Al in place of Hf at the (101) twin boundary in m-HfO<sub>2</sub>, charge -1, one solute atom per 0.82 nm²; DD-PBE0 (remark: not checked against measurements; no finite-size charge correction); E<sub>seg</sub> at the most stable segregation site, relative to a substitutional site in bulk HfO<sub>2</sub> (negative if bound): -0.63 eV